Simulation summary

r2SCAN+rVV10 with HSE06 band edges predicts that NaI(100) on top of MgO(100) has a ΔEv (NaI relative to MgO) of 0.40 eV and a ΔEc (NaI relative to MgO) of -1.83 eV.

r2SCAN+rVV10 with HSE06 band edges gives Bi₄Si₃O₁₂(110) on top of BeSe(110) a ΔEv (Bi₄Si₃O₁₂ relative to BeSe) of -2.21 eV.

r2SCAN+rVV10 with dielectric-dependent hybrid r2SCAN band edges gives F-43m InSb(110) on P-4m2 CdZnTe2(112) [zincblende (110)], fit 2 (remark: not checked against measurements) a ΔEv (InSb relative to CdZnTe₂) of 0.85 eV and a ΔEc (InSb relative to CdZnTe₂) of -0.89 eV.

r2SCAN+rVV10 with HSE06 band edges gives ScF₃(110) on top of SnSe(100) (Pnma) a ΔEv (ScF₃ relative to SnSe) of -7.88 eV and a ΔEc (ScF₃ relative to SnSe) of -0.07 eV.

r2SCAN+rVV10 with HSE06 band edges predicts that CaCd₂P₂(10-11) on top of TiS₃(001) has a ΔEv (CaCd₂P₂ relative to TiS₃) of 0.68 eV and a ΔEc (CaCd₂P₂ relative to TiS₃) of 1.22 eV.

HSE gives BeTe(100) on top of InGaP₂(001) [zincblende (100)], lattice match 4 (remark: not checked against measurements) a ΔEv (BeTe relative to InGaP₂) of 0.56 eV and a ΔEc (BeTe relative to InGaP₂) of 1.14 eV.

r2SCAN+rVV10 with HSE06 band edges gives PbSe(110) on top of La₂Zr₂O₇(110) a ΔEv (PbSe relative to La₂Zr₂O₇) of 2.60 eV.

r2SCAN+rVV10 with HSE06 band edges predicts that GaAs(110) on top of KO(110) has a ΔEv (GaAs relative to KO) of 0.24 eV and a ΔEc (GaAs relative to KO) of -2.69 eV.

r2SCAN+rVV10 with HSE06 band edges gives NaInS₂(10-14) on top of GaAs(110) a ΔEv (NaInS₂ relative to GaAs) of -1.89 eV and a ΔEc (NaInS₂ relative to GaAs) of -0.39 eV.

r2SCAN+rVV10 with HSE06 band edges predicts that P63/mmc MoTe2(0001) on P42/nmc ZrO2(101) has a ΔEv (MoTe₂ relative to ZrO₂) of 2.55 eV and a ΔEc (MoTe₂ relative to ZrO₂) of -1.93 eV.

r2SCAN+rVV10 with HSE06 band edges gives ScAlO₃(100) on top of ferroelectric orthorhombic HfO₂(110) a ΔEv (ScAlO₃ relative to HfO₂) of -0.96 eV and a ΔEc (ScAlO₃ relative to HfO₂) of -0.46 eV.

HSE gives GaAs(110) on top of ZnSnP₂(110) (remark: not checked against measurements) a ΔEv (GaAs relative to ZnSnP₂) of 0.32 eV and a ΔEc (GaAs relative to ZnSnP₂) of -0.06 eV. In experiments on the interface of GaAs with ZnSnP2, the valence band offset is 0.13 eV (GaAs's edge is the higher, staggered gaps) and the conduction band offset is 0.03 eV (GaAs's edge is the higher, staggered gaps).

r2SCAN+rVV10 with dielectric-dependent hybrid r2SCAN band edges predicts that I-42d ZnSnP2(110) on F-43m CuBr(110) (remark: not checked against measurements) has a ΔEv (ZnSnP₂ relative to CuBr) of 0.47 eV and a ΔEc (ZnSnP₂ relative to CuBr) of -0.42 eV.

r2SCAN+rVV10 with HSE06 band edges predicts that cubic LaAlO₃(110) on top of GaSb(110) has a ΔEv (LaAlO₃ relative to GaSb) of -3.71 eV and a ΔEc (LaAlO₃ relative to GaSb) of 0.54 eV.

r2SCAN+rVV10 with HSE06 band edges predicts that AlGaAs₂(001) [zincblende (100)] on top of SrS₂(112) has a ΔEv (AlGaAs₂ relative to SrS₂) of 0.44 eV and a ΔEc (AlGaAs₂ relative to SrS₂) of -0.18 eV.

r2SCAN+rVV10 with HSE06 band edges gives ferroelectric orthorhombic HfO₂(100) on top of cubic C(100) a ΔEv (HfO₂ relative to C) of -3.48 eV and a ΔEc (HfO₂ relative to C) of -2.74 eV. Experiment gives the interface of C with HfO2 a valence band offset of 2.6 eV (C's edge is the higher, 120 C ALD film on H-terminated diamond) and a conduction band offset of 2.7 eV (in size, 120 C ALD film on H-terminated diamond).